First-principles data

Task: estimate the HSE06 on r2SCAN geometries result for an O atom (bonded to 3 In and 1 Ga; 3.08 Å from the defect) at an O vacancy (charge 0; the missing O was bonded to 3 In; nearest metals In at 1.7 Å, In at 2.1 Å, In at 2.5 Å, In at 3.1 Å and In at 3.1 Å) in amorphous 4:1:1 indium-gallium-zinc oxide (remark: such values missed their lab check; a learned potential made the glass; it may ionize in a larger cell).
Answer: ¹⁷O quadrupolar coupling constant C_Q -2.04 MHz

Q: What does HSE06 on r2SCAN geometries give for an O atom (bonded to 1 In, 1 Ga and 1 Zn; to 1 In, 2 Ga and 1 Zn without the defect; 2.69 Å from the defect) at interstitial H (charge +1; as a hydroxyl; nearest metals Ga at 2.5 Å, In at 2.6 Å, In at 2.7 Å, In at 2.8 Å and In at 2.8 Å) in amorphous 3:2:1 indium-gallium-zinc oxide (remark: such values missed their lab check; a learned potential made the glass; the sign means little, as η is near 1)?
A: The ¹⁷O quadrupolar coupling constant C_Q is -3.70 MHz.

Q: What does r2SCAN meta-GGA give for an O atom (bonded to 2 In and 1 Zn; to 3 In and 1 Zn without the defect; 3.99 Å from the defect) at an O vacancy (charge +2; the missing O was bonded to 3 In and 1 Zn; nearest metals Zn at 1.8 Å, In at 2.5 Å, In at 2.7 Å, In at 2.7 Å and Zn at 3.0 Å) in amorphous indium-zinc oxide (1:1 In:Zn) (remark: such values missed their lab check; a learned potential made the glass; includes a lasting rearrangement of the glass)?
A: The ¹⁷O quadrupolar coupling constant C_Q is 5.18 MHz and the quadrupole asymmetry parameter η is 0.33.

Q: What does r2SCAN meta-GGA give for an O atom (bonded to 1 In, 1 Ga and 2 Zn; 2.81 Å from the defect) at an O vacancy holding one H (charge -1; as H on metal; the missing O was bonded to 2 In and 1 Zn; nearest metals In at 1.8 Å, In at 1.9 Å, Zn at 2.2 Å, Ga at 3.3 Å and Zn at 3.5 Å) in a-InGaZnO4 obtained at a quenching rate of 3 K ps⁻¹ (remark: such values missed their lab check; a learned potential made the glass; it may ionize in a larger cell; metals trap two of the electrons, and in HSE06 such forms are almost never as stable as charge +1)?
A: The ¹⁷O quadrupolar coupling constant C_Q is 2.61 MHz and the quadrupole asymmetry parameter η is 0.74.

Task: estimate the LAK on r2SCAN geometries result for an O atom (bonded to 1 In and 2 Ga; 3.07 Å from the defect) at interstitial H (charge -1; as H on metal; nearest metals Ga at 1.6 Å, Ga at 1.8 Å, Ga at 2.8 Å, In at 3.0 Å and Ga at 3.2 Å) in amorphous 1:2:1 indium-gallium-zinc oxide (remark: such values missed their lab check; a learned potential made the glass; usually not the lowest form at this charge).
Answer: ¹⁷O quadrupolar coupling constant C_Q 3.67 MHz

Q: What does r2SCAN meta-GGA give for an O atom (bonded to 2 Ga and 1 Zn; 3.59 Å from the defect) at an O vacancy holding one H (charge +1; as H on metal; the missing O was bonded to 1 Ga and 2 Zn; nearest metals Zn at 1.6 Å, Zn at 1.9 Å, Ga at 2.8 Å, Ga at 3.2 Å and Ga at 3.4 Å) in amorphous Ga-Zn oxide (Ga:Zn = 1:1) (remark: such values missed their lab check; a learned potential made the glass; includes a lasting rearrangement of the glass)?
A: The ¹⁷O quadrupolar coupling constant C_Q is 5.64 MHz and the quadrupole asymmetry parameter η is 0.38.

Q: What does r2SCAN meta-GGA give for an O atom (bonded to 3 Ga at 1.85 to 1.88 Å) in amorphous gallium-zinc oxide (5:1 Ga:Zn) (undefected host, quenched structure no. 6) (remark: such values missed their lab check; a learned potential made the glass)?
A: The ¹⁷O quadrupolar coupling constant C_Q is 5.84 MHz and the quadrupole asymmetry parameter η is 0.49.

Task: estimate the HSE06 on r2SCAN geometries result for an O atom (bonded to 1 In, 1 Ga and 1 Zn; 3.64 Å from the defect) at interstitial H (charge +1; as a hydroxyl; nearest metals Ga at 2.4 Å, Ga at 2.4 Å, Zn at 2.4 Å, Ga at 2.8 Å and Zn at 3.1 Å) in amorphous In-Ga-Zn oxide (In:Ga:Zn = 1:4:1) (remark: such values missed their lab check; a learned potential made the glass; the sign means little, as η is near 1).
Answer: ¹⁷O quadrupolar coupling constant C_Q 5.66 MHz